| Crystal | Case | Theory | Remark | Dopant or impurity segregation energy, bulk Ru substitutional site as zero (negative if trapped) [eV] |
|---|---|---|---|---|
| Cu at the (21$\bar{3}$1) TB in hcp Ru | substituting on the most open Ru site, one solute atom per 0.93 nm² | DFT (r2SCAN) | this method missed its lab check | -0.37 |